Simulation summary

formula	space group	case	theory	remark	result
bare Cu(111)	-	F atom (bonded to S; F-S 1.57 Å; one of 2 alike) of intact adsorbed SF4, coverage 1.14 per nm²	r²SCAN on r²SCAN+rVV10 geometries	-	Bader charge of F (ground state) -0.66 e; Bader charge of F (with the core hole, counting its charge) 0.01 e; adsorbate's gain of Bader electrons with the core hole (which overstates the charge transfer) 0.85
amorphous In-Ga-Zn oxide (In:Ga:Zn = 4:2:3)	-	O atom (bonded to 4 Zn; 2.75 Å from the defect) at an O vacancy with one H 3.7 Å away (charge -1; as H on metal; the missing O was bonded to 1 In, 1 Ga and 2 Zn; the metals nearest to the vacant site are Zn at 1.6 Å, In at 2.0 Å, In at 2.2 Å, Zn at 2.3 Å and Ga at 3.0 Å)	r²SCAN	not checked against measurements; a learned potential made the glass; it may ionize in a larger cell; metals trap two of the electrons, and in HSE06 such forms are almost never as stable as charge +1; without the cell's charged background, about 0.2 eV higher per unit of positive charge; with the core hole its sign may differ	initial-state O 1s binding-energy shift (relative to its element's mean in the defect-free film) -0.01 eV; initial-state O 1s binding-energy shift (relative to the same atom without the defect) -0.16 eV
hydrogen at an interstitial site near the junction of orthorhombic-phase Hf$_{0.5}$Zr$_{0.5}$O$_{2}$(100) and amorphous Al$_{2}$O$_{3}$	-	host a-Al$_{2}$O$_{3}$, depth from interface 1: 3.5 Å, bonded neighbors: 1 O at q = +1, 2 Al at q = -1	TASK	one site in one model; one charge is only metastable; its depth differs with its charge; the same calculation in HSE06 missed its lab check	transition level above valence band of orthorhombic Hf0.5Zr0.5O2 (+1/0) 5.29 eV
zinc-blende GaAs	F-43m	Sn on Ga's site next to a vacancy of Ga, net spin 1 μB at charge -1 and 0 μB at charge -2	DD-r²SCAN	from an extrapolated curve; such values missed their lab check	relaxation energy (charge -1, from the geometry of charge -2) 0.13 eV; Huang Rhys factor (charge -1, from the geometry of charge -2) 11
amorphous In-Ga-Zn oxide (In:Ga:Zn = 4:1:1)	-	O atom (bonded to 3 In; 3.09 Å from the defect) at an O vacancy with one H 2.9 Å away (charge -1; as H on metal; the missing O was bonded to 3 In and 1 Zn; the metals nearest to the vacant site are In at 1.9 Å, In at 2.1 Å, Zn at 2.2 Å, In at 2.2 Å and In at 3.6 Å)	r²SCAN	not checked against measurements; a learned potential made the glass; it may ionize in a larger cell; metals trap two of the electrons, and in HSE06 such forms are almost never as stable as charge +1; without the cell's charged background, about 0.2 eV higher per unit of positive charge; with the core hole its sign may differ	initial-state O 1s binding-energy shift (relative to its element's mean in the defect-free film) -0.28 eV; initial-state O 1s binding-energy shift (relative to the same atom without the defect) 0.13 eV
NH3 adsorbed on Rh(211) precovered with 1.7 (MeCp) per nm²	-	1.78 nm² cell	RPBE//rev-vdW-DF2	the same calculation in rev-vdW-DF2 missed its lab check on clean surfaces; the layer has a lower arrangement that the search missed	adsorption energy (negative if bound) -0.54 eV
amorphous ternary oxide containing gallium and zinc in a mole ratio of 1 to 1	-	O atom (bonded to 3 Ga; 3.64 Å from the defect) at interstitial H (charge -1; as H on metal; nearest metals Zn at 1.6 Å, Zn at 2.0 Å, Zn at 3.2 Å, Ga at 3.2 Å and Zn at 3.5 Å)	r²SCAN	such values missed their lab check; a learned potential made the glass; usually not the lowest form at this charge	quadrupole coupling C_Q of ¹⁷O 5.63 MHz; field-gradient asymmetry η 0.60
H2O adsorbed on Ir(100)	-	-	rev-vdW-DF2	-	shortest bond from adsorbate O to surface Ir 2.27 Å; O-H bond length within the adsorbate 0.98 Å